Simulation summary

Task: estimate the GGA-PBEsol result for Y2Sc2AlN5 [#71].
Answer: elastic Debye temperature 715.1 K

Q: What does GGA-PBEsol give for MgZn2S2Se [#156]?
A: The elastic Debye temperature is 302.5 K.

Task: estimate the GAM result for Rb4AuBr3 [#65].
Answer: elastic Debye temperature 123.4 K

Q: What does GGA-PBEsol give for NaK2Br3 [#139]?
A: The elastic Debye temperature is 181.6 K.

Task: estimate the GGA-PBEsol result for Ga4PAs3 [P-4m2].
Answer: elastic Debye temperature 354.1 K

Q: What does GGA-PBEsol give for Bi2OTe2 [#36]?
A: The elastic Debye temperature is 148.3 K.

Q: What does GGA-PBEsol give for AgGaSeTe [#9]?
A: The elastic Debye temperature is 196.8 K.

Task: estimate the GGA-PBEsol result for double perovskite Ba2MgTeO6.
Answer: elastic Debye temperature 487.6 K

Q: What does HSE give for Ag2La2ON3 [Pm]?
A: The elastic Debye temperature is 329.6 K.

Task: estimate the PET-OMat-S (machine-learned potential) result for Na2HgSiSeTe3 [#8].
Answer: elastic Debye temperature 135.8 K

Task: estimate the GGA-PBEsol result for Ag2Al5 [#12].
Answer: elastic Debye temperature 316.8 K

Task: estimate the GGA-PBEsol result for Sr2V2O7 [C2/m].
Answer: elastic Debye temperature 337.2 K

Q: What does rev-vdW-DF2 give for HfTeCl2 [R3m]?
A: The elastic Debye temperature is 206.5 K.

Q: What does GGA-PBEsol give for Sr3La4O9 [#155]?
A: The elastic Debye temperature is 307.4 K.

Task: estimate the GGA-PBEsol result for lanthanum tantalate [#13].
Answer: elastic Debye temperature 397.1 K

Q: What does PET-OMat-S (machine-learned potential) give for InAl3P2Bi2 [#38]?
A: The elastic Debye temperature is 250.8 K.

Task: estimate the r²SCAN result for CoNi5Mg2C2 [#139] (remark: doubtful).
Answer: elastic Debye temperature 520.4 K

Task: estimate the GGA-PBEsol result for YOs [#194].
Answer: elastic Debye temperature 257.9 K

Task: estimate the GGA-PBEsol result for ordered Ba0.8Ca0.2O [#87].
Answer: elastic Debye temperature 322.9 K

Q: What does GGA-PBEsol give for Li2PbS3 [#44]?
A: The elastic Debye temperature is 197.6 K.

Q: What does HSE give for Ba3SrSi2S8 [#5]?
A: The elastic Debye temperature is 236.8 K.

Task: estimate the GGA-PBEsol result for Rb2MgC2O6 [#166].
Answer: elastic Debye temperature 370.2 K

Q: What does HISS give for Na2BaSrAs2 [#115]?
A: The elastic Debye temperature is 211.0 K.

Q: What does GGA-PBEsol give for YLuH4 [#123] (superlattice with a 1 + 1 repeat)?
A: The elastic Debye temperature is 430.8 K.

Task: estimate the GGA-PBEsol result for NaLiBe2As2 [P-3m1].
Answer: elastic Debye temperature 429.3 K

Q: What does GGA-PBEsol give for Cd2Pb2SnS5 [#160]?
A: The elastic Debye temperature is 236.4 K.

Q: What does PET-OMAD-S (machine-learned potential) give for Pb2Ge3Si3 [Pm]?
A: The elastic Debye temperature is 240.2 K.

Task: estimate the GGA-PBEsol result for Ti2Nb4N3 [Cm].
Answer: elastic Debye temperature 598.0 K

Task: estimate the GGA-PBEsol result for CsKRb2Te2 [#164].
Answer: elastic Debye temperature 118.0 K

Q: What does LDA give for Ag2LiRhH6 [#164]?
A: The elastic Debye temperature is 179.9 K.

Task: estimate the LDA result for GaSiSb [#164].
Answer: elastic Debye temperature 317.6 K

Q: What does GGA-PBEsol give for Cd2Zn2S3Se [#160]?
A: The elastic Debye temperature is 255.4 K.